{"formula": "Ti2ScN2", "sg": "Immm", "xc": "r²SCAN", "relative spread of the superconducting gap over the Fermi surface (r2SCAN, with any SOC correction) [%]": 109, "London magnetic penetration depth of the defect-free crystal (r2SCAN plus any SOC correction) [nm]": 61, "clean-limit coherence length (r2SCAN, with any SOC correction) [nm]": 86, "λ⟨ω²⟩ (r2SCAN, with any SOC correction) [meV²]": 1069, "logarithmic moment ω_log of the Eliashberg spectral function at the r2SCAN level, after any spin-orbit correction [meV]": 38.4}